| crystal | symmetry | system | method | result |
|---|---|---|---|---|
| ordered Ba3Mo0.5W0.5O6 | No. 148 | +2% biaxial strain in (10-10), no Poisson relaxation | HSE | average distance from each atom to its closest neighbor 2.155 Å; shortest Ba nearest-neighbour distance 2.640 Å; longest center-to-vertex distance in the Ba coordination polyhedron 2.848 Å |
| Al6N5As | No. 146 | -1% (0001) biaxial strain | rSCAN | effective mass of electrons 0.27 m_e |